First-principles data

21R-SiC, -0.75% uniaxial strain parallel to [0001] by PBE+D3(BJ) → hole mass (harmonic mean over directions) 0.643 m_e [measured: unstrained SiC (phase not stated): hole mass = 1 m_e]
LaTiNO2 (Pmma) by r2SCAN → hole mass (harmonic mean over directions) 0.496 m_e
vacancy-ordered double perovskite Rb2SnCl6, -1.5% uniaxial strain parallel to [110] by r2SCAN (remark: doubtful) → hole mass (harmonic mean over directions) 1.527 m_e
trigonal InAl7N8 (No. 156), lattice parameters set to GaAl7N8 values by PBE → hole mass (harmonic mean over directions) 0.859 m_e
Ga2Al2PAs3 (Cm), +1% uniaxial strain along [100] by PBEsol → hole mass (harmonic mean over directions) 0.178 m_e, energy relative to the unstrained cell 0.780 meV/atom, uniaxial stress, positive in tension 1.246 GPa
W2MoS4Se2 (P3m1), +2% uniaxial strain along [0001], other dimensions held by PBE+D3(BJ) → hole mass (harmonic mean over directions) 0.822 m_e, energy relative to the unstrained cell 1.023 meV/atom, uniaxial stress, positive in tension 1.012 GPa
NaBiZr2O6 (P4mm) by PBE (remark: doubtful) → hole mass (harmonic mean over directions) 1.927 m_e
monoclinic LaTaO4 (No. 13), -1% uniaxial strain parallel to [001] by WC → hole mass (harmonic mean over directions) 1.814 m_e, energy relative to the unstrained cell 0.791 meV/atom, uniaxial stress, positive in tension -1.836 GPa